First-principles data

At the r2SCAN level, tetragonal CrPt₅ (space group P4/mmm, tetragonal) shows a volume per atom of 15.0 A^3/atom.

At the HSE06 level, monoclinic Ag₂HgGeS₃Te (space group Cm, monoclinic) shows a formation energy of -0.25 eV atom⁻¹.

According to r2SCAN, tetragonal BeZnGe₂N₄ (space group I4̄, tetragonal) (under 4.5 GPa) has an εs of 9.4.

According to HSE06, monoclinic Cd₂Pb₂AsP₂Sb (space group C2, monoclinic) has a density of states within about 0.2 eV of the Fermi energy of 0.019 states/eV per atom.

At the DD-PBE0 level, tetragonal Be₂Hg₂ZnS₅ (space group I4̄m2, tetragonal) (-1.2% [110] uniaxial strain) shows a theoretical band gap of 2.02 eV.

At the PBEsol level, tetragonal BaAuZn₂Sn (space group I4mm, tetragonal) shows a volume per atom of 23.3 A^3/atom.

At the LDA level, cubic TaAl (space group P2₁3, cubic) shows a density of states within about 0.2 eV of the Fermi energy of 0.797 states/eV per atom.

According to PBEsol, Cs3Rb2LiSb2 (space group R-3m) (remark: doubtful) has an εs of 15.9.